First-principles data

AgLaYAl (F-43m, cubic); DFT-r2SCAN; ΔEf -0.34 eV atom⁻¹
ordered Sr0.5Ca0.5AlSiO4F (C2, monoclinic); DFT-PBEsol; ΔEf -3.20 eV atom⁻¹
cubic MnZrF6 (Fm-3m, cubic); DFT-PBEsol; ΔEf -3.20 eV atom⁻¹
LaGaSe2 (Pmc21, orthorhombic); DFT-r2SCAN; ΔEf -1.59 eV atom⁻¹
LaIn2Ge2 (P-3m1, trigonal); r2SCAN+SOC; ΔEf -0.46 eV atom⁻¹
CaIn2O4 (Cmcm, orthorhombic); OFR2 (remark: doubtful: it includes the strain energy of another functional's geometry); ΔEf -2.12 eV atom⁻¹
LiTa3O8 (C2/c, monoclinic); DFT-PBEsol; ΔEf -2.84 eV atom⁻¹
Ag2Cu4AsPS8 (Pm, monoclinic); DFT-r2SCAN; ΔEf -0.31 eV atom⁻¹
AlZr2Sn (I4/mmm, tetragonal); DFT-PBEsol; ΔEf -0.50 eV atom⁻¹
NbCo2 (Immm, orthorhombic); PET-OMat-S (machine-learned potential); ΔEf 0.00 eV atom⁻¹ [experimental value: NbCo2 (Fd-3m): formation enthalpy -13.7 kcal/mol (298 K)]
Rh2CuAl (P4/mmm); RPA@r2SCAN; ΔEf -0.52 eV atom⁻¹
Zr3WO8 (P1, triclinic); DFT-HSE06 (remark: doubtful: it includes the strain energy of another functional's geometry); ΔEf -3.02 eV atom⁻¹
YLaNi4Ga2 (P-6m2, hexagonal); AM05; ΔEf -0.54 eV atom⁻¹
Rb2AuCl (R3m, rhombohedral); PET-OMat-S (machine-learned potential); ΔEf -1.15 eV atom⁻¹
TiMo2AlC2 MAX phase; DFT-PBEsol; ΔEf -0.54 eV atom⁻¹
NbMo2Se2Te4 (P-6m2, hexagonal); DFT-HSE06 (remark: doubtful: it includes the strain energy of another functional's geometry); ΔEf -0.54 eV atom⁻¹
Pd7Sb (Fm-3m, cubic); rev-vdW-DF2 (remark: doubtful: it includes the strain energy of another functional's geometry); ΔEf -0.13 eV atom⁻¹
Ti6Zn2C (P-62m, hexagonal); DFT (LDA); ΔEf -0.25 eV atom⁻¹
AgHg2InSe4 (I-42m, tetragonal); SevenNet-l3i5 (machine-learned potential); ΔEf -0.33 eV atom⁻¹
Y3As2Bi (P-3m1, trigonal); OFR2; ΔEf -1.48 eV atom⁻¹
Cd2BiSbO6 (R-3, rhombohedral); DFT-PBEsol; ΔEf -1.27 eV atom⁻¹
LaInSeS (Pm, monoclinic); DFT-HSE06; ΔEf -1.53 eV atom⁻¹
MgPb4Se5 (Immm, orthorhombic); DFT (LDA) (remark: doubtful: it includes the strain energy of another functional's geometry); ΔEf -0.64 eV atom⁻¹
Hg2Mg2S3Se (Pmm2); DFT-HSE06; ΔEf -0.89 eV atom⁻¹